A (221) slab of cubic LaPt₃ (space group Pm3̄m) was studied in r2SCAN+rVV10, where its surface energy γ equals 1.35 J/m².
A (101̄) slab of monoclinic Ta₅Te₂S₂ (space group C2/m) was studied in RPBE, where its RPBE adsorption energy of H equals -0.28 eV, its RPBE adsorption energy of S equals -1.23 eV and its difference in energy of adsorption (H minus S) at the GGA-RPBE level equals 0.95 eV.
Within DFT (r2SCAN), Hf2PON (space group P3m1) is found to have a shear modulus μ of 104 GPa and an E-modulus of 264 GPa.
BiSb3Se6 (space group Pmn21) was studied in r2SCAN+rVV10, where its calculated electronic band gap equals 1.04 eV.